Simulation summary

When Ga2Te5 (space group No. 36) is calculated with r²SCAN+D3(BJ) (remark: doubtful), the reciprocal of the direction-averaged inverse hole effective mass is 0.488 m_e.

We ran mBEEF on the (110) surface of MgY2 (space group P4/mmm) (10.3 Å film) and found that its WF is 3.26 eV.